Calculated properties

crystal  symmetry  case  functional  result
Ba2WCuO6  I4/mmm  -  r2SCAN meta-GGA  cell parameter a 5.556 Å; lattice parameter c 8.758 Å; calculated density 7.592 g cm⁻³; average nearest-neighbor distance 2.108 Å; shortest center-to-vertex distance in the Cu coordination polyhedron 1.991 Å; longest Cu–neighbour distance in the first coordination sphere 1.991 Å
Mn-Ni compound MnNi<sub>6</sub>  C2/m  same cell size and shape as MnFe<sub>6</sub>  DFT (PBEsol)  average DOS within approximately ±0.2 eV of the Fermi level 1.522 states/eV per atom; spin polarisation in the vicinity of the Fermi level -19.12 %; largest atomic spin magnetic moment 2.037 Bohr magnetons
thallium rubidium lithium telluride (TlRbLi<sub>2</sub>Te<sub>2</sub>)  P4mm  same cell size and shape as CsRbLi<sub>2</sub>Te<sub>2</sub>  r2SCAN meta-GGA  bulk modulus B 10 GPa
Ti-Ni-Pt compound Ti<sub>2</sub>NiPt  Pmm2  under 2 GPa pressure  r2SCAN meta-GGA  calculated band gap 0.0 eV